At the rev-vdW-DF2 level, the reaction CH3CH(CH3)NCH(O)CHNCH(CH3)CH3* → CH3CH(CH3)NCHCHO* + CH3CH(CH3)N* on Ni(111) (remark: this method missed its lab check) shows an activation barrier from the adsorbed reactant of 0.54 eV.
At the RPBE//rev-vdW-DF2 level, the reaction SiH2F2* → SiH2F* + F* on Co/Si-terminated CoSi(100) (remark: it probably has a faster way to split) shows an activation barrier from the adsorbed reactant of 0.64 eV and an energy of the transition state relative to the gas-phase reactant of -0.02 eV.
According to r2SCAN+rVV10//rev-vdW-DF2, the adsorbed-state dissociation Ti(N(CH3)2)* → Ti* + N(CH3)2* on TiN(100) terminated by both N and Ti (remark: the same calculation in rev-vdW-DF2 missed its lab check; an earlier saddle may be higher; the top lies below the separated reactants or products) has an activation barrier from the adsorbed reactant of 1.44 eV.
At the optB88-vdW//rev-vdW-DF2 level, detachment of (CH3)3CN from the Mo adatom of Mo((CH3)3CN)* on Mo(111), with (CH3)3CN remaining on the surface (remark: the same calculation in rev-vdW-DF2 missed its lab check) shows an activation barrier from the adsorbed reactant of 0.82 eV.
According to r2SCAN+rVV10//rev-vdW-DF2, the reaction NbH3Cp2* → NbH2Cp2* + H* on Si-terminated NbSi2(10-12) (remark: the same calculation in rev-vdW-DF2 missed its lab check; the surface itself rearranges) has an activation barrier from the adsorbed reactant of 0.25 eV and an energy of the transition state relative to the gas-phase reactant of -1.39 eV.
According to optB88-vdW//rev-vdW-DF2, the reaction CoCp(CO)2* → Co(cyclo[CCHCHCHCH])(CO)2* + H* on Co(0001) (remark: the same calculation in rev-vdW-DF2 missed its lab check; a lower path, on which other bonds change too, may exist) has an activation barrier from the adsorbed reactant of 0.95 eV and an energy of the transition state relative to the gas-phase reactant of -1.51 eV.
According to RPBE//rev-vdW-DF2, the reaction SiFI2* → SiI2* + F* on Si-terminated tetragonal WSi2(112) (remark: the surface itself rearranges) has an activation barrier from the adsorbed reactant of 0.82 eV.
According to RPBE//rev-vdW-DF2, CH3CC_ad → CH2CC_ad + H_ad on TiSi2(021) (C49 phase, Si termination, axes b > c > a) has an activation barrier from the adsorbed reactant of 1.31 eV.